Computed values

Within DD-PBE0 on HSE06 geometries, a substitutional Tc impurity at the Zr site in m-zirconium dioxide (charge 0, spin 3/2, about C1 symmetry, nucleus: Tc with 6 O at 1.94 to 2.16 Å, part of the defect and with the most spin) (remark: not checked against measurements) is found to have an e²qQ/h of ⁹⁹Tc of -11.5 MHz.
A substitutional Tc impurity at the Ti site in rutile (titania) (charge -1, spin 1, about D2h symmetry, nucleus: Tc with 6 O at 2.00 to 2.05 Å, part of the defect and with the most spin) was studied in r2SCAN on HSE06 geometries (remark: not checked against measurements), where its e²qQ/h of ⁹⁹Tc equals -17.0 MHz.